With vdW-DF-C09, we obtain for Ru2PtNi (Pmmm) an enthalpy of formation of 0.12 eV atom⁻¹.

Calculations on RbIrSe2 (R3m) with DFT (LDA) (remark: doubtful: it includes the strain energy of another functional's geometry) yield an enthalpy of formation of -0.61 eV atom⁻¹.

With r²SCAN+D3(BJ), we obtain for HgAlSCl (P3m1) a lowest optical phonon frequency at Γ (imaginary shown as negative) of 23.77 1/cm.

Calculations on GaAl2PAs2 (P3m1) (ε_biax = -1.2% in the (0001) plane) with DFT (r2SCAN) yield a unit-cell edge length a of 3.916 Å, a lattice parameter c of 9.758 Å, a mass density of 3.902 g/cm3, an average nearest-neighbour interatomic distance of 2.399 Å, a shortest P–neighbor distance in the first coordination shell of 2.373 Å and a longest P–X distance (X = first-shell neighbor) of 2.386 Å.

Calculations on Li2TaNbO6 (Amm2) (ε_biax = +0.5% in the (001) plane) with revPBE0+SOC yield a theoretical minimum direct band gap of 5.907 eV.

With DFT-PBEsol, we obtain for Zn3V2O8 (P-1) (pressurized to 5 GPa) a volume of 11.4 A^3/atom.

Calculations on NbCo2Zn (Fm-3m) (ε_biax = +1.2% in the (001) plane) with DFT (r2SCAN) yield a lowest optical phonon frequency at Γ (imaginary shown as negative) of 202.7 1/cm.

With HLE17, we obtain for ordered Sn0.25Si0.25Ge0.5 (P3m1) a N(E) within ~0.2 eV of EF of 0.031 states/eV per atom.

With PBEsol0, we obtain for Be2SSe (P-4m2) (-1% biaxial strain in the (100) plane) a theoretical minimum direct band gap of 4.098 eV.

Calculations on MnInAl2 (I4/mmm) with hybrid DFT (HSE06) yield a net magnetization of 0.96 Bohr magnetons per atom.

Calculations on Ba3SrZn2Bi2Sb2 (Pm) with rev-vdW-DF2 (remark: doubtful: it includes the strain energy of another functional's geometry) yield an enthalpy of formation of -0.78 eV atom⁻¹.

With MACE-MPA-0 (machine-learned potential), we obtain for Mn2Fe4AlIn5 (I4/mmm) an enthalpy of formation of 0.19 eV atom⁻¹.

Calculations on Co5Al2 (R-3m) with DFT-PBEsol yield a net magnetization of 0.89 Bohr magnetons per atom.

Calculations on MgMoNi2C (P4/mmm) (lattice parameters set to MgFeNi2C values) with PBEsol+SOC yield a net magnetization of 0.20 Bohr magnetons per atom.

Calculations on LuAgSSe (R-3m) (+1.5% biaxial strain in the (11-20) plane) with PET-MAD-S 1.6 (machine-learned potential) yield an energy relative to the unstrained structure of 1.733 meV/atom and an average in-plane stress (tensile positive) of 0.840 GPa.

Calculations on Mg4Sc3Ag (Im-3m) with SevenNet-l3i5 (machine-learned potential) (remark: doubtful: the cell and its end members may not have kept one structure) yield a mixing enthalpy with respect to Pm-3m MgSc and Pm-3m MgAg of 71.24 meV/atom.